Computed values

Compound	Case	Theory	Remark	Result
α-cristobalite SiO2 cut along the (101) plane and hydroxylated to 4.9 Q³ Si–OH groups per nm²	etch step (*O)SiF3 + CF2(g) → SiF3-CF2-*O (CF2 inserting into the Si-O back bond; once the site has reacted with 2 HF), simulation box with 1.63 nm² in-plane area	RPBE//r2SCAN+rVV10	r2SCAN+rVV10 missed its lab check on barriers	activation barrier (from the adsorbed state) 1.03 eV; transition-state energy (relative to the separated reactants) 1.01 eV; reverse barrier 1.38 eV
otherwise H-terminated Si(001)-(2×1)	reaction SiHCl(g) → SiHCl* (addition to dangling bonds; the Si atom bridges the two sites) at the two atoms of one dimer (bare Si and bare Si), slab model with a 2.36 nm² lateral cell	r2SCAN+rVV10	this method missed its lab check on barriers; no saddle was found; the barrier from the intact adsorbed state is unknown	activation barrier (from the start of the path) 0.00 eV